Calculated properties

With rev-vdW-DF2 on r2SCAN+rVV10 geometries, we obtain for one He atom in GeSe in non-crystalline form (at one cell's bottleneck, in a ring of 11 Ge and 5 Se atoms, centred 2.15 Å from the nearest atom of the undisturbed glass, closest contact He to Se 2.54 Å) (remark: not checked against measurements; a learned potential made the glass) a barrier to permeation (highest point of the easiest path through the glass, relative to the free gas) of 0.69 eV and a barrier to diffusion (highest point of the easiest path through the glass, relative to the lowest site) of 0.62 eV.

Calculations on one triplet O2 molecule in La2Si2O7 in non-crystalline form with r2SCAN+rVV10 (remark: not checked against measurements; a learned potential made the glass; the search can miss sites where the gas takes an electron or reacts; in some cells one of the path's saddles is unconfirmed, so the barrier may be too low, or a lower path may be missing, or the barrier is only a lower bound for its path) yield a barrier to permeation (highest point of the easiest path through the glass, relative to the free gas, median over 5 cells) of 1.76 eV, a barrier to permeation with zero-point energy (highest point of the easiest path through the glass, relative to the free gas, median over 5 cells) of 1.82 eV, a barrier to diffusion (highest point of the easiest path through the glass, relative to the lowest site, median over 5 cells) of 1.73 eV and a barrier to diffusion with zero-point energy (highest point of the easiest path through the glass, relative to the lowest site, median over 5 cells) of 1.72 eV.

With rev-vdW-DF2 on r2SCAN+rVV10 geometries, we obtain for one triplet O2 molecule in amorphous TiSi2O6 (at one cell's bottleneck, in a ring of 3 Ti, 3 Si and 6 O atoms, centred 2.09 Å from the nearest atom of the undisturbed glass, closest contact O to O 2.54 Å) (remark: not checked against measurements; a learned potential made the glass; the search can miss sites where the gas takes an electron or reacts) a barrier to permeation (highest point of the easiest path through the glass, relative to the free gas) of 0.94 eV and a barrier to diffusion (highest point of the easiest path through the glass, relative to the lowest site) of 1.21 eV.

Calculations on one He atom in amorphous Sc2O3 with rev-vdW-DF2 on r2SCAN+rVV10 geometries (remark: not checked against measurements; a learned potential made the glass; in some cells a lower path may be missing) yield a barrier to permeation (highest point of the easiest path through the glass, relative to the free gas, median over 5 cells) of 1.75 eV and a barrier to diffusion (highest point of the easiest path through the glass, relative to the lowest site, median over 5 cells) of 1.15 eV.

Calculations on one CO molecule in amorphous GeS2 (at one cell's bottleneck, in a ring of 8 Ge and 8 S atoms, centred 2.48 Å from the nearest atom of the undisturbed glass, closest contact O to S 2.95 Å) with PBE0-D3(BJ) on r2SCAN+rVV10 geometries (remark: not checked against measurements; a learned potential made the glass) yield a barrier to permeation (highest point of the easiest path through the glass, relative to the free gas) of 0.45 eV and a barrier to diffusion (highest point of the easiest path through the glass, relative to the lowest site) of 0.73 eV.

With r2SCAN on r2SCAN+rVV10 geometries, we obtain for one HCl molecule in GeSe2 in non-crystalline form (in the limiting constriction of one cell, whose centre lies 2.19 Å from the nearest atom of the undistorted network, shortest contact 2.04 Å for H···Se) (remark: not checked against measurements; a learned potential made the glass) a barrier to permeation (highest point of the easiest path through the glass, relative to the free gas) of 0.57 eV and a barrier to diffusion (highest point of the easiest path through the glass, relative to the lowest site) of 0.79 eV.